SrMg$_{2}$In$_{2}$ (space group I4/mmm)
functional: DFT-r2SCAN
density: 4.34 g/cc
E$_{hull}$ (compound itself excluded from the hull): -10 meV per atom
cohesive energy per atom: 2.39 eV/atom
density of states at the Fermi level: 0.51 per eV per atom

Ba2ZnTeO6 (space group Fm-3m)
functional: DFT-HSE06
ε(0): 19.8